Simulation summary

crystal, symmetry, system, functional, remark, result
N3 Ru2 Zr1, P-3m1, -, GGA-PBE, -, calculated density 8.345 g cm⁻³; mean nearest-neighbour distance 2.098 Å; lattice parameter a 3.035 Å; Ru-site bond length averaged over the 6 nearest neighbours 2.241 Å
Hg2 Mg1 Se6 Zn3, Cm, -, GGA-PBEsol, -, calculated density 6.060 g cm⁻³; mean nearest-neighbour distance 2.492 Å; lattice parameter a 13.72 Å; b-axis length 12.38 Å; unit cell dimension c 7.177 Å; lattice angle β of the conventional cell 99.83 deg
cesium tin(IV) iodide double perovskite, -, +1% uniaxial strain along [001], GGA-PBEsol, -, calculated density 4.932 g cm⁻³; mean nearest-neighbour distance 3.137 Å; shortest bond length from Sn to its first coordination sphere 2.870 Å; distance from Sn to its farthest first-shell neighbor 2.874 Å; mean ε_trans -0.397 %
Hf1 S4 V1, C2/m, spins alternating (010) planes, PBE+D3(BJ), -, calculated density 5.221 g cm⁻³; mean nearest-neighbour distance 2.412 Å
Ba2BiTaO6, R-3, -, GGA-PBEsol, -, calculated density 8.134 g cm⁻³; mean nearest-neighbour distance 2.164 Å; lattice parameter a 6.072 Å; unit cell dimension c 14.59 Å; Bi-site bond length averaged over the 6 nearest neighbours 2.337 Å
In1 Na2 Pb1, F-43m, -, GGA-PBEsol, -, calculated density 5.707 g cm⁻³; mean nearest-neighbour distance 3.264 Å; lattice parameter a 7.538 Å; Pb-site bond length averaged over the 8 nearest neighbours 3.264 Å
C1 O8 Si2 Sn1, C2, -, GGA-PBE, -, calculated density 3.421 g cm⁻³; mean nearest-neighbour distance 1.566 Å; lattice parameter a 6.569 Å; b-axis length 6.530 Å; unit cell dimension c 7.128 Å; lattice angle β of the conventional cell 90.19 deg
Hf1 O6 Si2, C2/c, -, GGA-PBE, -, calculated density 4.685 g cm⁻³; mean nearest-neighbour distance 1.674 Å; lattice parameter a 9.956 Å; b-axis length 9.191 Å; unit cell dimension c 5.429 Å; lattice angle β of the conventional cell 109.3 deg
CrS2, Fd-3m, -, GGA-PBEsol, -, calculated density 3.829 g cm⁻³; mean nearest-neighbour distance 2.322 Å; lattice parameter a 9.306 Å; Cr-site bond length averaged over the 6 nearest neighbours 2.322 Å
Al4TeSeS2, P3m1, -, PBE+D3(BJ), -, calculated density 3.233 g cm⁻³; mean nearest-neighbour distance 2.438 Å; lattice parameter a 3.722 Å; unit cell dimension c 16.21 Å; Al-site bond length averaged over the 4 nearest neighbours 2.472 Å
VMoN2, R-3m, -, GGA-PBE, doubtful, calculated density 7.696 g cm⁻³; mean nearest-neighbour distance 2.088 Å; lattice parameter a 2.937 Å; unit cell dimension c 15.15 Å; V-site bond length averaged over the 6 nearest neighbours 2.060 Å
As1 O8 P1 Pb3, R3m, -, rev-vdW-DF2, -, calculated density 7.724 g cm⁻³; mean nearest-neighbour distance 1.822 Å; lattice parameter a 5.591 Å; unit cell dimension c 20.38 Å; As-site bond length averaged over the 4 nearest neighbours 1.717 Å